Compound; System; Theory; Remark; Work function [eV]
NbS2; two-dimensional crystal; DFT-LDA; -; 6.34
VSSe; sheet; PBE+D3(BJ); doubtful; 5.45
TaS2; two-dimensional crystal, two monolayers stacked with a 180° twist, sulfur over hollow sites; optB86b-vdW; -; 6.11
Cd2PCl; sheet, two layers, turned 180°, Cd over Cl; PBE+D3; doubtful; 4.55